Calculated properties

Pca2₁ ZrO<sub>2</sub> with 12.5% Ti on the cation sites, (001) layer under equibiaxial strain of -2%, one Zr<sub>28</sub>Ti<sub>4</sub>O<sub>64</sub> special quasi-random cell, domain-wall-free switching with interchange of spacer and polar sublayers by PBEsol (remark: the same calculation in r2SCAN+rVV10 missed its lab check; real films switch at far lower fields) → intrinsic coercive field from the path's steepest slope (forward) 11.6 MV/cm, intrinsic coercive field from the path's steepest slope (backward) 11.2 MV/cm
(2×1) Si(001) with H termination everywhere else, band of the umbrella of SiH3 bonded to Si (one mode per cell) at the reacting site after the step SiH3Cl(g) → SiH3* + Cl* (at the two atoms of one dimer (bare Si and bare Si)), simulation cell of 2.4 nm² by r²SCAN+rVV10 (remark: the product may have lower forms) → harmonic wavenumber 856 cm-1, harmonic wavenumber with D in place of H 638 cm-1
reaction of Ga(CH<sub>3</sub>O)(CH<sub>3</sub>)<sub>2</sub> with CH<sub>3</sub>OH to form Ga(CH<sub>3</sub>O)<sub>2</sub>(CH<sub>3</sub>) and CH<sub>4</sub> in the gas phase by ωB97M-V//ωB97X-D3(BJ) (remark: this method missed its lab check on activation energies) → activation enthalpy at 298 K (from separated reactants, singlet path) 49.2 kJ/mol
free monolayer of h-BN, one impact of a neutral 25 eV Ne atom, incident along the normal, on a line that passes 0.71 Å from B at the top and 0.73 Å from N at the top, slab at 0 K, at the moment of the greatest force on the projectile by RPBE on r²SCAN geometries (remark: not checked against measurements; one trajectory, not a mean) → potential energy (relative to the slab at rest and the projectile far away) 13.09 eV
4H-silicon carbide, Si-site Sc complexed with Si-site Mg, 4H polytype, charge +1, spin 2, on the hexagonal site of Si and the quasi-cubic site of Si, about Cs symmetry, nucleus: C with 3 Si at 1.86 to 1.88 Å and 1 Sc at 2.16 Å, with the most spin by HSE06 (remark: the ground state is unsure) → isotropic ¹³C hyperfine coupling a 15.2 MHz, axial ¹³C hyperfine coupling b (A∥ = a + 2b) 13.9 MHz, net spin on the atom (in its Voronoi cell) 0.586 electrons, net s spin on the atom (in its PAW sphere) 0.019 electrons, net p spin on the atom (in its PAW sphere) 0.312 electrons
amorphous ternary oxide containing indium and gallium in a mole ratio of 1 to 5, Ga atom (bonded to 5 O; 3.66 Å from the defect) at interstitial H (charge -1; as H on metal; nearest metals Ga at 1.5 Å, Ga at 3.0 Å, Ga at 3.0 Å, Ga at 3.2 Å and Ga at 3.3 Å) by LAK on r²SCAN geometries (remark: such values missed their lab check; a learned potential made the glass; usually not the lowest form at this charge) → quadrupole coupling C_Q of ⁷¹Ga 16.2 MHz
O vacancy near the interface of a nitrogen-treated SiO<sub>2</sub> layer on Si(110), 0.6 Å deep in amorphous SiO<sub>2</sub> measured from interface 1, site bonded to 2 Si atoms, Fermi level at the VBM of Si, O<sub>2</sub> molecules as reservoir by r2SCAN (remark: one site in one model; not checked against measurements) → formation energy (charge 0) 4.39 eV
wurtzite AlN [P63mc], S on N's site next to a vacancy of Al, charge 0, spin 1, about Cs symmetry, nucleus: Al with 4 N at 1.88 to 1.89 Å, 1.88 Å from the atom with the most spin, mean of 2 alike by r²SCAN on HSE06 geometries (remark: the isotropic part lacks core polarization) → isotropic ²⁷Al hyperfine coupling a -15.2 MHz, axial ²⁷Al hyperfine coupling b (A∥ = a + 2b) 0.40 MHz